Calculated properties

Formula & Space group & Theory & Remark & Result \\
\hline
strontium zinc phosphide SrZn5P4 & P-3m1 & SOGGA & - & average DOS within approximately ±0.2 eV of the Fermi level 0.121 states/eV per atom \\
AsCa2Cs2Sb & P4mm & GGA-PBEsol & doubtful & harmonic average of the effective mass of holes over crystal directions 1.539 m_e \\
intermetallic Au4CuGa & Cmmm & MS-PBEl & - & heat of formation -0.1 eV/atom \\
Pb2LiCuS2F2 & P-4m2 & GGA-PBEsol & - & calculated band gap 1.1 eV \\